DFT results

HSE predicts that Y on Hf's site next to Zr on Hf's site in monoclinic HfO2 [P21/c] (charge 0, spin 1/2, about C1 symmetry, nucleus: Zr with 7 O at 1.99 to 2.26 Å, part of the defect, 3.72 Å from the atom with the most spin) has a spin density integrated over the atom's Voronoi cell of -0.001 electrons and an atomic d spin population ρ_d (PAW sphere) of -0.001 electrons.